{"formula": "Co(H2PO2)Cl·H2O", "sg": "Pbca", "xc": "r²SCAN+U+rVV10", "computed layer band gap [eV]": 3.73, "computed layer least direct gap [eV]": 3.74}
{"formula": "ScRh2Ge", "sg": "I4/mmm", "case": "(001) surface, ending in half a plane of Rh over ScGe", "xc": "r2SCAN", "outer atoms move out from slab middle (Rh) [Å]": -0.33}
{"formula": "Bi2ScS4Br", "sg": "C2/m", "xc": "r²SCAN+rVV10", "formation energy [eV per atom]": -1.1}
{"formula": "PaPt5", "sg": "F-43m", "case": "(111)-oriented surface, top layer 3 Pt, then Pa", "xc": "r2SCAN", "work function [eV]": 5.3}
{"formula": "Cu2Sb-type MnAlGe", "sg": "P4/nmm", "case": "neutral Mn vacancy defect, Mn-rich conditions", "xc": "r2SCAN", "unrelaxed formation energy [eV]": 0.93, "change of net moment [μB]": -1.9}
{"formula": "LuV0.75Ni0.25O3", "sg": "Pnma", "case": "random alloy", "xc": "r²SCAN+U", "formation energy [eV per atom]": -3.1}
{"formula": "Cs2H2SiP4O14", "sg": "P-1", "case": "(001)-oriented surface, top layer Cs, then O and O, from the bulk band edges", "xc": "r2SCAN", "ionization potential [eV]": 6.3}
{"formula": "Ge3Se4", "sg": "C2/m", "case": "(100) surface, ending in half a plane of Ge over 2 Se", "xc": "r2SCAN", "tensile surface stress averaged over directions [N/m]": 0.9}
{"formula": "CsCl-type RhAl", "case": "dilute-limit Sr incorporation", "xc": "r2SCAN", "remark": "it replaces Al", "heat of solution at saturation [eV]": 2.45, "change of volume [Å³ per solute atom]": 15.6}
{"formula": "V2FeGe", "sg": "Ama2", "case": "(001)-oriented surface, top layer Fe, then V", "xc": "r2SCAN", "work function [eV]": 4.3}
{"formula": "In3GaO6", "sg": "R-3", "case": "N replacing O, crystallographic site 18f, atomic coordinates (0.02, 0.2, 0.4)", "xc": "r²SCAN with HSE06 band edges", "remark": "further charges may be stable", "unpaired electrons (charge +3)": 0.00, "unpaired electrons (charge 0)": 1, "unpaired electrons (charge -1)": 0.00}
{"formula": "eta2-CuAl", "case": "(010)-oriented surface, top layer CuAl, then CuAl", "xc": "r2SCAN", "surface energy [J/m²]": 1.4}